N12-SX predicts that Cu2HgIn2Se4S [Cm, monoclinic] (remark: doubtful: it includes the strain energy of another functional's geometry) has an alloy formation enthalpy from the Cm parent compounds Cu2HgIn2S5 and Cu2HgIn2Se5 of 1.359 meV atom⁻¹.

PBEsol+D3 predicts that Cu2HgIn2Se3S2 [Cm] has an alloy formation enthalpy from the Cm parent compounds Cu2HgIn2S5 and Cu2HgIn2Se5 of -4.711 meV atom⁻¹.